Within PBEsol, Sn2GaInCu12 [P-6m2, No. 187] is found to have a D(E) averaged from about 0.4 eV below to about 0.4 eV above EF of 0.291 states/eV per atom and an energy relative to the composition-weighted average of Cu6InSn and Cu6GaSn in their P-6m2 forms of 2.530 meV per atom.
Sc6GeS5 [C2/m, No. 12] was studied in optB86b-vdW, where its D(E) averaged from about 0.4 eV below to about 0.4 eV above EF equals 0.464 states/eV per atom.
A substitutional copper impurity at the zinc site in ZnIrBa2N [P4/mmm, No. 123] (16.7% Cu) was studied in optPBE-vdW, where its D(E) averaged from about 0.4 eV below to about 0.4 eV above EF equals 0.537 states/eV per atom.
Mo substituting for Ru in Ba2MgRuO6 [Fm-3m] (1 in 4) was studied in HSE06 (remark: not the ground state), where its D(E) averaged from about 0.4 eV below to about 0.4 eV above EF equals 0.168 states/eV per atom, its electron spin polarization in an energy window around EF equals 99.69 %, its total magnetic moment per cell equals 6 Bohr magnetons and its maximum atom-resolved spin moment equals 1.259 Bohr magnetons.
Within PBEsol, a sheet of NbWTe4 is found to have a D(E) averaged from about 0.4 eV below to about 0.4 eV above EF of 0.690 states/eV per atom.
Al3GaRh4 [P4/mmm, No. 123] was studied in MS-PBEl, where its D(E) averaged from about 0.4 eV below to about 0.4 eV above EF equals 0.333 states/eV per atom.
A neutral magnesium antisite on the yttrium site in YLa2Mg [C2/m, No. 12] (32-atom cell) was studied in r²SCAN, where its D(E) averaged from about 0.4 eV below to about 0.4 eV above EF equals 1.184 states/eV per atom.
Within PBEsol, a neutral germanium vacancy defect (6-fold site) in Ni3ZrGe2Si2 [Pm, No. 6] (32-atom cell) is found to have a D(E) averaged from about 0.4 eV below to about 0.4 eV above EF of 0.483 states/eV per atom.